| crystal | theory | remark | E_TS − E_IS, with the reactants adsorbed separately as the initial state [eV] |
|---|---|---|---|
| reaction HCOOH* + Cl* → HCOO* + HCl* on the Ni(111) surface | r2SCAN+rVV10//rev-vdW-DF2 | the same calculation in rev-vdW-DF2 missed its lab check; only an estimate, as no saddle converged | 0.98 |
| reaction CH3CH(CH)NC(CH3)N* + O* → CH3CH(C)NC(CH3)N* + OH* on the Co(0001) surface | RPBE//rev-vdW-DF2 | - | 1.41 |
| conversion of surface-bound cyclo[C(CH)CHCHCHCH] to cyclo[C(C)CHCHCHCH] by O adatoms, with OH* as co-product, on Ru(0001) | optB88-vdW//rev-vdW-DF2 | the same calculation in rev-vdW-DF2 missed its lab check | 1.51 |
| conversion of RhCl(PF3)2* + SiH3* to Rh(PF3)2* + SiH3Cl* on the Si-terminated (011) slab of RhSi in the MnP structure (unit cell with b < a < c) | optB88-vdW//rev-vdW-DF2 | the same calculation in rev-vdW-DF2 missed its lab check | 0.85 |
| reaction CH3NC(CH3)NCH2O* + O* → CH3NC(CH3)NCHO* + OH* on the Cu(111) surface | optB88-vdW//rev-vdW-DF2 | the same calculation in rev-vdW-DF2 missed its lab check | 0.86 |
| the reaction MoOF4* + Si(CH3)3* → MoOF3* + SiF(CH3)3* on Mo(110) | r2SCAN+rVV10//rev-vdW-DF2 | the same calculation in rev-vdW-DF2 missed its lab check; only an estimate, as no saddle converged | 0.66 |
| reaction CH2CH(O)CHC* + O* → CHCH(O)CHC* + OH* on the Ir(111) surface | optB88-vdW//rev-vdW-DF2 | the same calculation in rev-vdW-DF2 missed its lab check; a much lower path may exist | 1.53 |
| the reaction CH3C(O)O* + O* → CH2C(O)O* + OH* on Rh(211) | RPBE//rev-vdW-DF2 | - | 2.14 |